DFT results

[DFT (LDA)] trigonal Al4Se3S (space group P3m1): electron effective mass = 0.53 m0
[RPBE] matlockite (PbFCl) (space group P4/nmm), +3% biaxial strain in the (001) plane, other dimensions held: electron effective mass = 0.50 m0
[LAK] GaAlP2 (space group P-4m2): electron effective mass = 0.56 m0
[DFT (r2SCAN)] monoclinic AlGa2Sc3N6 (space group Cm), under an applied pressure of 4 GPa (remark: doubtful): electron effective mass = 0.76 m0
[DFT (PBEsol)] Ga4Al3As6Sb (space group I-4m2): electron effective mass = 0.06 m0
[DFT (PBE)] tetragonal Ge2HfSnO6 (space group P4/mmm): electron effective mass = 0.30 m0
[DFT (r2SCAN)] monoclinic Al8As5Sb3 (space group Cm): electron effective mass = 0.13 m0
[GLLB-SC] monoclinic MoTiN2O2 (space group C2/m), (010) in-plane biaxial strain of +1%, no out-of-plane cell relaxation: electron effective mass = 1.22 m0